## the reaction Rh(C2H4)2(Cp)* → Rh(C2H4)(Cp)* + C2H4* on Rh(111) precovered with 1.9 (Cp) per nm², 1.57 nm² cell
harmonic transition-state theory on RPBE//rev-vdW-DF2 results
remark: any barrier to entering the layer is left out; only an estimate, as no saddle converged; may be too fast, as any rise to the separated fragments isn't counted
log10 γ (reaction probability per gas-phase collision with the surface, no blocking by the layer, 300 °C): -19.0

## reaction Mo(C6H6)2* → Mo(cyclo[CCHCHCHCHCH])(C6H6)* + H* on Mo(110) precovered with 11.4 O per nm², 1.75 nm² cell
harmonic transition-state theory on optB88-vdW//rev-vdW-DF2 results
remark: the same calculation in rev-vdW-DF2 missed its lab check on clean surfaces' barriers; the layer has a lower arrangement that the search missed; the barrier may be too high, as the path starts above the reactants' lowest state; the layer rearranges into a higher form than its reference, and a lower one may exist
log10 γ (reaction probability per gas-phase collision with the surface, no blocking by the layer, 300 °C): 0.0

## N2H4* → NH2NH* + H* on Cp-precovered Ru(0001) (1.3 Cp/nm²), 1.59 nm² cell
harmonic transition-state theory on optB88-vdW//rev-vdW-DF2 results
remark: the same calculation in rev-vdW-DF2 missed its lab check on clean surfaces' barriers; any barrier to entering the layer is left out
log10 γ (reaction probability per gas-phase collision with the surface, no blocking by the layer, 300 °C): 0.0